Calculated properties

Q: What does TASK give for an O-vacancy center near the interface of a nitrided SiO2 gate dielectric on polar-oriented 4H-SiC (depth 4.3 Å in a-SiO2 from interface 2, C-face 4H-SiC(000-1)/nitrided SiO2, site bound to 2 Si) (remark: one site in one model; shallow levels aren't counted)?
A: The energetically favoured defect charge q throughout the energy gap of 4H-SiC is 0.00 e.